We ran r2SCAN+U on GeMoO4 (space group I41md) and found that its ΔEf is -2.0 eV/atom.

We ran HSE06 hybrid DFT on NH4TiOF3 (space group Pma2) and found that its ε_inf is 2.96, its RI is 1.72, its double refraction is 0.394, its R (below Eg) is 0.070 and its αel is 8.32 Å³ per formula unit.

We ran r2SCAN and r2SCAN+rVV10 on K2PtCl6-type Rb2ZrCl6 and found that its static dielectric constant ε0 is 7.

We ran r2SCAN + spin-orbit coupling on electrons in indium iodide (InI) (space group Cmcm) and found that its S (600 K, doping 1e+18 cm⁻³) is -476 uV/K, its S (600 K, doping 1e+19 cm⁻³) is -282 uV/K, its S (600 K, doping 1e+20 cm⁻³) is -123 uV/K and its S (600 K, doping 1e+21 cm⁻³) is -78 uV/K.

When CsHgAsS3 (space group P21/c) (T/K = 300) is calculated with r2SCAN+rVV10, the κL,a is 0.37 W m-1 K-1, the κL along b is 0.56 W m-1 K-1 and the κ_lat (c axis) is 0.49 W m-1 K-1.

When Ba3Sr3Sb4As2 (space group P-62m) is calculated with r2SCAN+rVV10 and r2SCAN (remark: signs depend on the cell's orientation), the piezoelectric tensor component e11 is -0.08 C m⁻².

We ran r2SCAN meta-GGA on Aurivillius-phase Bi2W2O9 (space group Pbcn) (T/K = 600) and found that its κL,a is 1.1 W m-1 K-1, its κL along b is 1.6 W m-1 K-1 and its κ_lat (c axis) is 1.8 W m-1 K-1.

We ran r2SCAN meta-GGA on molybdenum arsenide (Mo5As4) (space group I4/m) and found that its Drude plasma frequency in the a direction is 2.4 eV and its c-axis plasma frequency is 4.7 eV.